Compound	Space group	Theory	Remark	Result
Cs3FI2	P-3m1	PBEsol	-	C13 10.81 GPa; C33 22.86 GPa; C44 10.13 GPa; polycrystalline Poisson's ratio ν (Hill average) 0.363
CaCu4In	F-43m	HSE06	doubtful: it includes the strain energy of another functional's geometry	ΔHf -0.19 eV per atom